compound; symmetry; theory; result
Fe2AuAl3; P4/mmm; r2SCAN; magnitude of the Fe spin magnetic moment with spin-orbit coupling 1.65 μB
monoclinic Tl2US2F2; C2/m; r2SCAN+rVV10; "magnitude of the U spin magnetic moment with spin-orbit coupling 1.43 μB; total ms (with SOC) 1.86 μB per formula unit"
triclinic TlMnF6; P-1; r2SCAN+U; magnitude of the Mn spin magnetic moment with spin-orbit coupling 3.29 μB
monoclinic W2Fe3Pt4; C2/m; r2SCAN; "magnitude of the W spin magnetic moment with spin-orbit coupling 0.57 μB; total ms (with SOC) 7.11 μB per formula unit"
CrRh6Ir; P4/mmm; r2SCAN; magnitude of the Cr spin magnetic moment with spin-orbit coupling 2.77 μB
tetragonal VAu3; P4/mmm; r2SCAN; magnitude of the V spin magnetic moment with spin-orbit coupling 1.99 μB
Tl2MgU2Se6; C2/m; r2SCAN+rVV10; magnitude of the U spin magnetic moment with spin-orbit coupling 1.88 μB
tetragonal strontium nickel tungstate; -; r2SCAN+U; magnitude of the Ni spin magnetic moment with spin-orbit coupling 1.71 μB